{"formula": "Sn2TaS2", "sg": "P63/mmc", "xc": "r2SCAN+rVV10", "density of electronic states at εF [per eV per atom]": 0.36}
{"formula": "Ag4SnP10", "sg": "R3m", "xc": "r2SCAN meta-GGA", "density of electronic states at εF [per eV per atom]": 0.018}
{"formula": "Y4GeSe2", "sg": "Cmcm", "xc": "r2SCAN+rVV10", "density of electronic states at εF [per eV per atom]": 0.50}
{"formula": "Cu3Ag5", "sg": "P4mm", "xc": "r2SCAN meta-GGA", "density of electronic states at εF [per eV per atom]": 0.27}
{"formula": "PdGe4", "sg": "P4/nbm", "xc": "r2SCAN+rVV10", "density of electronic states at εF [per eV per atom]": 0.40}
{"formula": "CaLaY2In4", "sg": "R-3m", "xc": "r2SCAN meta-GGA", "density of electronic states at εF [per eV per atom]": 0.47}
{"formula": "Ca4Sn2N", "sg": "I41/amd", "xc": "r2SCAN meta-GGA", "density of electronic states at εF [per eV per atom]": 0.49}
{"formula": "SrAgAuZn2", "sg": "Imm2", "xc": "r2SCAN meta-GGA", "density of electronic states at εF [per eV per atom]": 0.35}
{"formula": "Ba8RhPdAg2", "sg": "P2/m", "xc": "r2SCAN meta-GGA", "density of electronic states at εF [per eV per atom]": 0.47}
{"formula": "PdPt3Cu2", "sg": "P-3m1", "xc": "r2SCAN meta-GGA", "density of electronic states at εF [per eV per atom]": 0.78}
{"formula": "Zr2Ti3Al", "sg": "P-62c", "xc": "r2SCAN meta-GGA", "density of electronic states at εF [per eV per atom]": 1.02}
{"formula": "Y8BSe4S3", "sg": "R-3m", "xc": "r2SCAN meta-GGA", "density of electronic states at εF [per eV per atom]": 0.28}